DFT results

[HSE06] cubic ordered Ba0.5Ca0.5Te in No. 227: calculated Eg^dir = 2.11 eV, calculated E_gap with SO coupling = 1.81 eV
[HSE06] B13C4N13 in Cc: calculated Eg^dir = 1.82 eV
[HSE06] monoclinic SrNaSbO4 in No. 14: calculated Eg^dir = 4.56 eV, calculated E_gap with SO coupling = 4.36 eV
[HSE06] rhombohedral SnCa3SrSi in No. 166: calculated Eg^dir = 0.75 eV, calculated E_gap with SO coupling = 0.73 eV, crystallographic density Dx = 2.80 g/cc, energy relative to the most stable decomposition products = 61 meV per atom